First-principles data

Compound, Symmetry, Method, Elongation of the equilibrium shape, Flatness of the equilibrium shape, Share of the equilibrium shape on its main form of face [%], Mean surface energy of the equilibrium shape [J/m²], Formation energy of a 5 nm particle [eV per atom], Sphericity of the equilibrium shape
Cs2BaP2O6, "R-3m, rhombohedral", r²SCAN+rVV10, 1.11, 1, 61, 0.64, -2.565, 0.91